Simulation summary

formula, system, theory, remark, log10 of the prefactor of the reaction from the adsorbed state in s⁻¹ (250 °C), log10 of the rate constant of the reaction from the adsorbed state in s⁻¹ (250 °C)
a-HfO2 (6.7 OH/nm²), "reaction O-H* + HfCl4 → O-HfCl3* + HCl at a full inhibitor layer of isopropanol (bound by iPrOH + OH* → C3H7O* + H2O; 5.0 per nm²), 1.19 nm² periodic slab, gas held at 10 Pa", transition-state theory on r2SCAN+rVV10, "not checked against measurements; from a constrained structure, not a true saddle; one patch of a glass that a learned potential made; with estimated vibrations", 11.4, -9.5
bare TiN(100), "reaction [C4H9S]* + Ru(EtCp)(NC4H4) → EtCp* + [C4H9S]Ru(NC4H4) (Ru(EtCp)(NC4H4) = (ethylcyclopentadienyl)(pyrrolyl)ruthenium) at a full inhibitor layer of butanethiol (bound by BuSH → C4H9S* + ½ H2; 5.6 per nm²), 1.78 nm² cell, gas at 10 Pa", transition-state theory on r2SCAN+rVV10, "not checked against measurements; from a constrained structure, not a true saddle; its electronic state is in doubt; the reference layer relaxed to a lower form; with estimated vibrations", 13.1, -67.6